DFT results

| crystal | space group | system | theory | remark | result |
|---|---|---|---|---|---|
| m-hafnia | - | Ca_Hf, charge -1, spin 1/2, about C1 symmetry, nucleus: Hf with 7 O at 2.04 to 2.22 Å, 2.2 Å from the atom with the most spin | HSE06 | this charge is never the stable one | net spin on the atom (in its Voronoi cell) -0.011 electrons; net p spin on the atom (in its PAW sphere) -0.001 electrons; net d spin on the atom (in its PAW sphere) -0.012 electrons |
| HZO | Pc | F_O–Ga_Hf pair, polar orthorhombic phase, Hf and Zr in alternate (001) planes, charge -1, spin 1/2, on the O site with 2 Hf and 1 Zr at a mean 2.11 Å, about C1 symmetry, nucleus: Zr with 7 O at 2.01 to 2.30 Å, 3.45 Å from the atom with the most spin | DD-PBE0 on HSE06 geometries | this charge is never the stable one | net spin on the atom (in its Voronoi cell) 0.010 electrons |
| 4H-silicon carbide | - | C_Si–Mg_Si pair, 4H polytype, charge -1, spin 1/2, on the quasi-cubic site of Si and the quasi-cubic site of Si, about C1 symmetry, nucleus: Si with 4 C at 1.87 to 1.92 Å, 4.29 Å from the atom with the most spin | HSE06 | - | net spin on the atom (in its Voronoi cell) 0.013 electrons; net s spin on the atom (in its PAW sphere) 0.001 electrons; net p spin on the atom (in its PAW sphere) 0.008 electrons; net d spin on the atom (in its PAW sphere) 0.002 electrons |